Simulation summary

| Formula | Symmetry | Case | Functional | Remark | Result |
|---|---|---|---|---|---|
| BP | F-43m, cubic | 90° Shockley partial dislocation, Burgers vector 1/6⟨112⟩, line along ⟨110⟩, glide plane (111), core structure: glide set, with the single-period reconstruction, dipole array with cores 16 Å apart | DFT-r2SCAN | not checked against measurements | lowest change in an atom's Voronoi volume from the bulk (at the P core) -6.4 %; highest change in an atom's Voronoi volume from the bulk (at the P core) 10.6 % |
| Ge | Fd-3m, cubic | 60° perfect dislocation, Burgers vector 1/2⟨110⟩, line along ⟨110⟩, glide plane (111), core structure: shuffle set, reconstructed, split or spread over 6 Å, dipole array with cores 18 Å apart | DFT-r2SCAN | not checked against measurements | lowest change in an atom's Voronoi volume from the bulk (at the core) -6.5 %; highest change in an atom's Voronoi volume from the bulk (at the core) 11.9 % |
| aluminum nitride (AlN) | P6<sub>3</sub>mc, hexagonal | 30° basal-plane Shockley partial, Burgers vector 1/3⟨1-100⟩, line along ⟨11-20⟩, glide plane (0001), core structure: Al core: glide set, with its core atoms paired along the line; N core: glide set, unreconstructed, dipole array with cores 14 Å apart | DFT-r2SCAN | not checked against measurements | lowest change in an atom's Voronoi volume from the bulk (at the Al core) -3.6 %; highest change in an atom's Voronoi volume from the bulk (at the Al core) 16.3 % |
| BAs | F-43m, cubic | 60° perfect dislocation, Burgers vector 1/2⟨110⟩, line along ⟨110⟩, glide plane (111), core structure: glide set, with a 5/7 ring and a single period, dipole array with cores 17 Å apart | DFT-r2SCAN | not checked against measurements | lowest change in an atom's Voronoi volume from the bulk (at the As core) -8.2 %; highest change in an atom's Voronoi volume from the bulk (at the As core) 24.0 % |
| Ag | Fm-3m, cubic | edge dislocations with b = 1/2⟨110⟩, b = 1/2⟨110⟩, line direction ⟨112⟩, slip plane (111), periodic dislocation dipole, core separation 25 Å | DFT-PBEsol | not checked against measurements | lowest change in an atom's Voronoi volume from the bulk (at the core) -2.1 %; highest change in an atom's Voronoi volume from the bulk (at the core) 5.8 %; width holding 25% to 75% of the edge component's slip 12.9 Å |
| InP | F-43m | Frank partial of interstitial type, Burgers vector 1/3⟨111⟩, line along ⟨110⟩, fault plane (111), lowest core structure found, dipole array with cores 21 Å apart | DFT-r2SCAN | not checked against measurements | lowest change in an atom's Voronoi volume from the bulk (at the P core) -18.2 %; highest change in an atom's Voronoi volume from the bulk (at the P core) 12.2 % |
| Ta | Im-3m, cubic | mixed-character (71°) 1/2⟨111⟩ dislocation, b = 1/2⟨111⟩, line direction ⟨111⟩, slip plane (110), periodic dislocation dipole, core separation 23 Å | DFT-PBEsol | not checked against measurements | lowest change in an atom's Voronoi volume from the bulk (at the core) -4.3 %; highest change in an atom's Voronoi volume from the bulk (at the core) 9.7 %; width holding 25% to 75% of the edge component's slip 6.9 Å |
| gallium arsenide (GaAs) | F-43m, cubic | interstitial-type Frank partial dislocation, Burgers vector 1/3⟨111⟩, line along ⟨110⟩, fault plane (111), core structure: 5/7 ring, with every atom fourfold, dipole array with cores 20 Å apart | DFT-r2SCAN | not checked against measurements | lowest change in an atom's Voronoi volume from the bulk (at the Ga core) -10.3 %; highest change in an atom's Voronoi volume from the bulk (at the Ga core) 10.9 % |
| AlP | F-43m | 90° Shockley partial, Burgers vector 1/6⟨112⟩, line along ⟨110⟩, glide plane (111), core structure: glide set, with the single-period reconstruction, dipole array with cores 19 Å apart | DFT-r2SCAN | not checked against measurements | lowest change in an atom's Voronoi volume from the bulk (at the Al core) -5.1 %; highest change in an atom's Voronoi volume from the bulk (at the Al core) 7.6 % |
| InAs | F-43m | 30° Shockley partial, Burgers vector 1/6⟨112⟩, line along ⟨110⟩, glide plane (111), core structure: glide set, with its core atoms paired along the line, dipole array with cores 21 Å apart | DFT-r2SCAN | not checked against measurements | lowest change in an atom's Voronoi volume from the bulk (at the In core) -4.1 %; highest change in an atom's Voronoi volume from the bulk (at the In core) 7.9 % |
| Cu | Fm-3m | 1/2⟨110⟩ 60° dislocation, Burgers vector 1/2⟨110⟩, line along ⟨110⟩, glide plane (111), dipole array with cores 22 Å apart | DFT-PBEsol | not checked against measurements | lowest change in an atom's Voronoi volume from the bulk (at the core) -2.9 %; highest change in an atom's Voronoi volume from the bulk (at the core) 5.9 %; width holding 25% to 75% of the edge component's slip 10.4 Å |
| Mo | Im-3m | 1/2⟨111⟩ 71° mixed dislocation, Burgers vector 1/2⟨111⟩, line along ⟨111⟩, glide plane (110), dipole array with cores 22 Å apart | DFT-PBEsol | not checked against measurements | lowest change in an atom's Voronoi volume from the bulk (at the core) -4.9 %; highest change in an atom's Voronoi volume from the bulk (at the core) 12.7 %; width holding 25% to 75% of the edge component's slip 5.3 Å |